[LDA] monoclinic Al₅Ni₄Ru (space group C2/m): DOS within ~0.2 eV of EF = 0.481 states/eV per atom
[LDA] hexagonal Ag₂S₆TeV₃ (space group P6̄2m), (101̄0) surface, 4.7-Å-thick slab: DOS within ~0.2 eV of EF = 0.582 states/eV per atom
[vdW-DF-C09] monoclinic Au₃CuPd₂Sn₆ (space group C2/m), (110) surface, 12.3-Å-thick slab: DOS within ~0.2 eV of EF = 0.449 states/eV per atom
[r2SCAN+SOC] hexagonal BiPt₂Sn (space group P6̄m2), (112̄0) surface, 4.2-Å-thick slab (remark: doubtful): DOS within ~0.2 eV of EF = 0.318 states/eV per atom
[PBEsol] Ti6Sn2O (space group P-3m1), (0001) surface, 14.2 Å film: DOS within ~0.2 eV of EF = 1.191 states/eV per atom
[r2SCAN] tetragonal AsNpS (space group P4/nmm), (100) surface, 7.6-Å-thick slab (remark: doubtful): DOS within ~0.2 eV of EF = 0.654 states/eV per atom
[HSE12] tetragonal PbTe₃ (space group P4/nmm): DOS within ~0.2 eV of EF = 0.393 states/eV per atom
[r2SCAN+SOC] rhombohedral V₄W (space group R3̄m), (0001) surface, 13.0-Å-thick slab: DOS within ~0.2 eV of EF = 1.443 states/eV per atom
[r2SCAN] Sc2PtSn, (110) film, about 9 Å thick (on the ordered crystal's own axes), with Hf for the outermost Sc: DOS within ~0.2 eV of EF = 0.878 states/eV per atom
[r2SCAN] La2PdGa (space group P4/mmm), (110) surface, 5.1 Å film: DOS within ~0.2 eV of EF = 0.995 states/eV per atom
[vdW-DF-cx] monoclinic C₃La₂Mo₂ (space group C2/m), (010) surface, 8.6-Å-thick slab: DOS within ~0.2 eV of EF = 0.509 states/eV per atom
[WC] monoclinic AgInTi (space group C2/m): DOS within ~0.2 eV of EF = 0.750 states/eV per atom, spin polarisation near the Fermi level = -25.43 %, largest atomic spin magnetic moment = 0.454 μ_B
[r2SCAN+rVV10] orthorhombic NiPdTe (space group Pnma), (010) surface, 5.6-Å-thick slab: DOS within ~0.2 eV of EF = 0.637 states/eV per atom
[mTASK] orthorhombic Al₂B₂Mn₃ (space group Cmmm), (100) surface, 4.3-Å-thick slab: DOS within ~0.2 eV of EF = 0.319 states/eV per atom, spin polarisation near the Fermi level = 26.05 %, largest atomic spin magnetic moment = 4.232 μ_B
[HISS] SrMg2Rh2 (space group P4/mbm), (100) surface, 11.6 Å film: DOS within ~0.2 eV of EF = 0.341 states/eV per atom
[PBEsol] tetragonal Mo₅Ta₄Ti (space group P4/mmm): DOS within ~0.2 eV of EF = 0.862 states/eV per atom, Voigt–Reuss–Hill shear modulus = 63.84 GPa, VRH Young's modulus = 175.4 GPa, elastic constant C11 = 359.0 GPa, elastic constant C12 = 165.2 GPa, elastic constant C13 = 173.4 GPa